DFT results

r2SCAN+rVV10 gives monolayer TaOFCl in the NbOI2 structure with alternating Cl and F bridges and metal–metal dimers across the Cl bridges (structure relaxed starting from a polar configuration) (remark: not checked against measurements; it has no polar well) a repeat distance along the metal-oxygen chains of 3.826 Å, a unit-cell length along the halogen-bridged direction of 6.184 Å, a distance between the top and bottom atomic planes of 3.91 Å and a M–M bond alternation across the halogen bridges, long minus short of 0.442 Å.